Simulation summary

Ga20CdP20S (#143) by r²SCANh → calculated band gap with spin-orbit coupling 2.25 eV, density 4.19 g/cm³, energy above competing phases 21 meV/atom